DFT results

When the BF + O⁺ + 2e⁻ channel in the electron ionization of gas-phase BOF is calculated with ωB97M-V//ωB97X-D3(BJ) (remark: not checked against measurements; unsure, as CCSD(T) disagrees), the 0 K thermochemical threshold energy is 21.14 eV.

We ran RPBE on rescaled r2SCAN geometries on a free-standing 0.6 nm diameter [111] nanowire of Mo (Im-3m) (5 atoms per repeat, 300 K, current along the wire) (remark: not checked against measurements) and found that its G_ball (ΔEF = -0.2 eV) is 6.19 G₀, its G_ball (ΔEF = -0.1 eV) is 6.02 G₀, its G_ball (ΔEF = +0.1 eV) is 6.00 G₀ and its G_ball (ΔEF = +0.2 eV) is 6.09 G₀.

When the reaction O-H* + Ti(NMe2)4 → O-Ti(NMe2)3* + HNMe2 (Ti(NMe2)4 = tetrakis(dimethylamido)titanium) at a full inhibitor layer of acetic acid (bound by AcOH + OH* → C2H3O2* + H2O; 3.4 per nm²), less one molecule per cell, on amorphous SiO2 with 4.1×10¹⁴ OH/cm² (1.45 nm² supercell) is calculated with HSE06-D3(BJ)//r2SCAN+rVV10 (remark: not checked against measurements; from a constrained structure, not a true saddle; one patch of a glass that a learned potential made; the slab has a lower form), the transition-state level, with the zero of energy at the separated reactants is -0.70 eV, the energy barrier with respect to the adsorbed state is 0.16 eV and the ETS(inhibited) − ETS(uninhibited), each at its best site is 0.64 eV.

When one Xe atom in hydrogenated amorphous silicon carbonitride (a-SiCN:H, 21 at.% H, Si46N32C26H28 cell) (diffusion bottleneck in a single cell, its center 2.21 Å from the closest atom of the guest-free glass, closest contact d(Xe–H) = 2.54 Å) is calculated with r2SCAN on r2SCAN+rVV10 geometries (remark: not checked against measurements; the glass is a bond-switching model; bonds of the glass change; the gas only turns or shifts at the saddle; counted from a lower form of the glass), the energy barrier for diffusion along the easiest path through the glass (highest point minus lowest-energy site) is 4.67 eV.